Computed values

β-Ga2O3 (space group C2/m), Ge on Ga's site next to Zn on Ga's site, charge 0, on the Ga site with 4 O at 1.84 to 1.87 Å | DFT-r2SCAN | Bader effective charge of an individual O atom at a distance of 1.1 Å from the defect center: -1.29 e | ⟨q_Bader⟩ over 2 O atoms at 2.3 Å from the defect centre: -1.30 e | Bader effective charge of an individual O atom at a distance of 2.4 Å from the defect center: -1.29 e | Bader effective charge of an individual O atom at a distance of 2.5 Å from the defect center: -1.29 e | Bader effective charge of an individual O atom at a distance of 2.9 Å from the defect center: -1.30 e | Bader effective charge of an individual O atom at a distance of 3.2 Å from the defect center: -1.30 e
wurtzite CdSe (P6₃mc) in which 1.39% of the Cd sites hold In, a dopant density of 2.4×10²⁰ cm⁻³, periodic array of neutral dopants, at the undoped r2SCAN+rVV10 lattice, no spin-orbit coupling | DFT-r2SCAN (remark: the same calculation in HSE06 missed its lab check) | m*_opt ∥ c (undoped host, rigid bands, same n): 0.243 mₑ | in-plane (⊥ c) electron optical mass for the rigid-band host at equal carrier concentration: 0.270 mₑ